KCmW2O8 [C2/c]; r2SCAN meta-GGA; W–O nearest-neighbor distance 1.78 angstrom; dNN(Cm–O) 2.35 angstrom; K–O nearest-neighbor distance 2.84 angstrom
Mg2 Pt5 Si3 [Cmc21]; r2SCAN meta-GGA; Pt–Si nearest-neighbor distance 2.38 angstrom; Mg–Si nearest-neighbor distance 2.70 angstrom; Mg–Pt nearest-neighbor distance 2.75 angstrom
Au1 Bi1 Mg3 [P21/m]; r2SCAN meta-GGA; Mg–Au nearest-neighbor distance 2.59 angstrom; Mg–Bi nearest-neighbor distance 2.97 angstrom
AgNb13O33 [C2]; r2SCAN meta-GGA; Nb–O nearest-neighbor distance 1.76 angstrom; Ag–O nearest-neighbor distance 2.51 angstrom
(C2H5N4)(NO3) [Cc]; r²SCAN+rVV10; H–N nearest-neighbor distance 1.02 angstrom; C–H nearest-neighbor distance 1.08 angstrom; O–N nearest-neighbor distance 1.24 angstrom; C–N nearest-neighbor distance 1.31 angstrom
Ca1 Li3 Zn8 [P3m1]; r2SCAN meta-GGA; shortest Zn–Zn distance 2.54 angstrom; Li–Zn nearest-neighbor distance 2.94 angstrom; Ca–Zn nearest-neighbor distance 3.04 angstrom
Al1 Cu1 La1 Pt2 [I-4m2]; r2SCAN meta-GGA; Pt–Al nearest-neighbor distance 2.54 angstrom; Pt–Cu nearest-neighbor distance 2.54 angstrom; La–Pt nearest-neighbor distance 3.17 angstrom
Y5Pt2 [C2/c]; r2SCAN meta-GGA; Y–Pt nearest-neighbor distance 2.79 angstrom
Ba1 F12 Os2 [P-1]; r²SCAN+rVV10; Os–F nearest-neighbor distance 1.84 angstrom; Ba–F nearest-neighbor distance 2.76 angstrom
Al2 Ca1 Pd2 [P4/nmm]; r2SCAN meta-GGA; Pd–Al nearest-neighbor distance 2.48 angstrom; Ca–Pd nearest-neighbor distance 3.29 angstrom
Zr2Rh2Au [P4/mbm]; r2SCAN meta-GGA; Zr–Rh nearest-neighbor distance 2.64 angstrom; Rh–Au nearest-neighbor distance 2.88 angstrom
Ir1 Pd3 Pt4 [I4/mmm]; r2SCAN meta-GGA; Ir–Pt nearest-neighbor distance 2.75 angstrom; Pd–Pt nearest-neighbor distance 2.75 angstrom; shortest Pd–Pd distance 2.76 angstrom
Ga2 Mo1 Zn1 [I4/mmm]; r2SCAN meta-GGA; shortest Ga–Ga distance 2.64 angstrom; Mo–Zn nearest-neighbor distance 2.64 angstrom
Pd2 Sn1 Zr1 [Fm-3m]; r2SCAN meta-GGA; Pd–Sn nearest-neighbor distance 2.85 angstrom; Pd–Zr nearest-neighbor distance 2.85 angstrom
La3 Ni3 Zn1 [Cmcm]; r2SCAN meta-GGA; Ni–Zn nearest-neighbor distance 2.53 angstrom; shortest Ni–Ni distance 2.64 angstrom; La–Ni nearest-neighbor distance 2.87 angstrom
Cu9 Sc2 Zr1 [R-3m]; r2SCAN meta-GGA; shortest Cu–Cu distance 2.44 angstrom; Sc–Cu nearest-neighbor distance 2.83 angstrom; Zr–Cu nearest-neighbor distance 2.84 angstrom